the gas-phase oxidative addition RhH(CO)3 + H2 → RhH3(CO)3 by transition-state theory with Eckart tunneling on ωB97M-V//ωB97X-D3(BJ) (remark: this method missed its lab check on rates; a lower saddle may exist; overstated, as the saddle lies below the reactants; may be far slower at low pressure) => log10 k at 100 °C (high-pressure limit, k in cm³ molecule⁻¹ s⁻¹) -12.7, log10 k at 200 °C (high-pressure limit, k in cm³ molecule⁻¹ s⁻¹) -12.6, log10 k at 300 °C (high-pressure limit, k in cm³ molecule⁻¹ s⁻¹) -12.5, log10 k at 400 °C (high-pressure limit, k in cm³ molecule⁻¹ s⁻¹) -12.4